DFT results

Formula; Space group; Theory; Result
tetragonal Ba2CoAuN; P4/mmm; DFT-LDA; V/N 21.5 Å³ per atom
rhombohedral PbIn4P4Se; R3m; HSE06 hybrid DFT; calculated bandgap energy 0.86 eV